Within r2SCAN+rVV10, interstitially incorporated H close to where an amorphous Al₂O₃ film meets a single layer of MoS₂ (0.3 Å into monolayer MoS₂ from interface 2, bonded to 1 O in charge state +1 and to 1 S in charge state -1) (remark: one site in one model; one charge is only metastable; includes a wider rearrangement of the stack; its depth differs with its charge; the same calculation in HSE06 missed its lab check) is found to have a +1/0 transition energy above the valence-band top of single-layer MoS₂ of 4.70 eV and a +1/-1 transition energy above the valence-band top of single-layer MoS₂ of 3.16 eV.
Within HSE06 band edges on the r2SCAN+rVV10 line-up, a shorted Hf₀.₅Zr₀.₅O₂-based FeCAP (Pca21 phase, (111) orientation) with Pt(111) electrodes (6 cation planes thick, ordered alloy, fcc Pt strained to fit the film, abrupt single-domain model, polarization counted from cubic fluorite, with Si in place of all the outermost cations at its top interface, polarized away from the top interface) (remark: this method missed its lab check; an electrode reconstructed; rough, as the potential in the film isn't linear; the film became distorted at an interface) is found to have an n-type Schottky barrier with polarisation pointing away from the interface of 3.96 eV, an electron barrier height for polarization directed toward the interface of 2.89 eV, a depth of the valence-band maximum below the electrode Fermi level (P away from the interface) of 1.61 eV and a hole Schottky barrier height with polarization pointing toward the interface of 2.68 eV.
Within r2SCAN on r2SCAN+rVV10 geometries, intact adsorbed hexafluoroacetylacetone (enol) on clean (0001) surface of hexagonal La₂O₃ (adsorbed at a surface density of 0.83 × 10¹⁴ per cm²) is found to have a change in vacuum level on adsorption (after minus before) of 0.69 eV.
Within r²SCAN, the Hᵢ-C_N complex in c-BN (charge 0, Cs symmetry, atom: the defect's H, with 1 C and 2 B as neighbours) is found to have a single-atom spring constant k_max along the stiffest direction with all other atoms clamped of 36.0 eV/Å², a middle eigenvalue of the on-site force-constant matrix with all other atoms held fixed of 9.72 eV/Å², an on-site force constant along the softest direction (all other atoms fixed) of 0.80 eV/Å² and a ΔZPE (H − D, harmonic approximation) of 89 meV.
HNMe2 adsorbed on hydroxylated α-Al2O3(0001), with 5.1 terminal OH and 5.1 bridging OH per nm² (coverage 0.73 per nm², reacted: C2H8N (with H from the surface, unbound)) was studied in r2SCAN+rVV10 (remark: not checked against measurements; other products may be lower), where its reactive adsorption energy relative to the gas-phase molecule (negative = exothermic) equals -1.95 eV.
An O atom (neighbours Zn at 1.86 Å (which has 2 O), Zn at 1.90 Å (4 O), Zn at 2.05 Å (4 O), Zn at 2.10 Å (4 O); 2.67 Å from the defect) at an O vacancy (charge 0; the missing O was bonded to 1 Ga and 3 Zn; nearest metals Zn at 1.4 Å, Ga at 1.7 Å, Zn at 2.5 Å, Zn at 2.7 Å and Zn at 2.8 Å) in amorphous Ga-Zn mixed oxide with a molar Ga-to-Zn ratio of 1:2 was studied in r²SCAN (remark: not checked against measurements; a learned potential made the glass; with the core hole its sign may differ), where its initial-state ΔBE(O 1s) vs. the O mean in the defect-free film equals -0.04 eV and its initial-state O 1s core-level binding energy shift relative to the same atom in the defect-free structure equals 0.50 eV.
Within r2SCAN molecular dynamics, the recoil ejection of F from the surface of initially clean Mo(100) with 1.3 F atoms added per nm² (F recoil perpendicular to and away from the surface, outermost site, 2 F–Mo surface bonds, cell area 0.79 nm², 0 K) (remark: not checked against measurements) is found to have an estimated outward kinetic energy of the ejected F atom after a recoil of 8.028 eV of 2.45 eV.
The reaction Hf* + 4 F* + 2 C2H6(g) → Hf vacancy + HfF2(C2H5)2(g) + 2 HF(g) at a top Hf atom (originally bonded to 6 F) on amorphous-phase HfOF₂ (1.39 nm² surface cell) was studied in HSE06-D3(BJ)//r2SCAN+rVV10 (remark: r2SCAN+rVV10 missed its lab check on which materials etch; one site of one small amorphous model), where its overall reaction energy per removed atom equals 7.17 eV.
Hf diffusion by exchange with a vacancy in VN (P6̄m2) (substituting for V, as a complex with a vacant V site) was studied in RPBE on r2SCAN geometries (remark: the same calculation in r2SCAN missed its lab check; a structure wasn't relaxed in its final electronic state), where its Q at fixed vacancy concentration equals 1.86 eV.
The reaction BH2* + H* → BH* + H2(g) (elimination from an adsorbed fragment; the group's H leaves with the other site's H, and its B atom bonds to that site) at two bonded surface atoms (Ge-BH2 and Ge-H) on Ge(110) with H termination away from the reaction site (1.36 nm² surface cell) was studied in r2SCAN+rVV10 (remark: other bonds change too), where its ΔE_ZPE of the reaction, with the products at infinite separation equals -0.16 eV.
the reaction AlH(CH3)2* → Al(CH3)2* + H* on Al-terminated Al3Ta(110) precovered with 17.2 Al per nm² (1.4 nm² cell) was studied in optB88-vdW//rev-vdW-DF2 (remark: this method puts whole depositions too far uphill), where its energy of reaction with all species adsorbed separately equals 0.16 eV.
An O atom (bonded to 3 In and 1 Zn at 1.95 to 2.52 Å) in amorphous In-Ga-Zn oxide (In:Ga:Zn = 10:1:1) (defect-free, quenched sample 5) was studied in HSE06 on r2SCAN geometries (remark: such values missed their lab check; a learned potential made the glass), where its ¹⁷O quadrupolar coupling constant C_Q equals -2.96 MHz.
The etch step SF6(g) → 2 F (each on 1 Ni) + SF4 (on 1 Ni), where the SF4 is held only through its F, with no bond from its S to the surface (SF6 breaking its S-F bond) on bare NiO(100) surface (1.38 nm² surface cell) was studied in rev-vdW-DF2//r2SCAN+rVV10 (remark: not checked against measurements; no Hubbard U), where its E_ads before reaction (negative = bound) equals -0.21 eV and its energy of the product relative to the separated reactants equals -2.24 eV.
Within rev-vdW-DF2, dissociation of adsorbed CN into C* and N* on Rh(100) is found to have a breaking C-N bond distance at the TS of 1.87 Å, an absolute value of the transition-state imaginary frequency, frozen slab of 384 1/cm, a net charge on the adsorbate at the saddle point (Bader partitioning) of -0.95 e and a ZPE difference between transition state and initial state of -0.05 eV.
Within rev-vdW-DF2, an antiparallel bilayer of CdI2-type ZnBr2 on ZrS2 sliding from AbC AcB to AbC BaC stacking (site letters run upward, cations lowercase and anions uppercase, layers constrained to equal in-plane lattice constants) (remark: not checked against measurements; sensitive to the choice of valence shells) is found to have an interlayer adhesion energy in AbC AcB stacking of 16.08 meV/Å², an interlayer sliding energy barrier E_b from AbC AcB stacking order of 17.39 meV per unit cell, an area-normalized sliding barrier from AbC AcB stacking of 1.474 meV/Å², an interlayer sliding energy barrier E_b from AbC BaC stacking order of 6.23 meV per unit cell and a maximum restoring shear stress for interlayer sliding away from AbC AcB stacking of 309 MPa.
Within r2SCAN on HSE06 geometries, the Sc_Zr-Cl_O complex in monoclinic ZrO₂ (charge +1, spin 1/2, on the O site with 3 Zr at a mean 2.09 Å, about C1 symmetry, nucleus: O with 3 Zr at 2.04 to 2.17 Å, 2.65 Å from the atom with the most spin) (remark: this charge is never the stable one; in a test radical the isotropic part was over 25% off the all-electron value) is found to have an a_iso(¹⁷O) of -12.2 MHz and an anisotropic ¹⁷O hyperfine coupling constant b (A∥ = a + 2b) of -10.7 MHz.